{"formula": "Ga2AlPAs2", "sg": "P3m1, trigonal", "case": "+0.75% biaxial strain parallel to (11-20)", "xc": "DFT-r2SCAN", "mean atomic volume [Å³ per atom]": 22.2}
{"formula": "Tl2SnSe3", "sg": "P-1, triclinic", "xc": "mBJ", "electron effective mass m* [m_e]": 0.37}
{"formula": "VZrC2", "sg": "P4/nmm, tetragonal", "xc": "DFT-PBE", "remark": "doubtful", "DOS near EF (about ±0.2 eV) [states/eV per atom]": 0.492}
{"formula": "Ba2BiIrO6", "sg": "Fm-3m, cubic", "xc": "SevenNet-0 (machine-learned potential)", "E_f [eV per atom]": -1.75}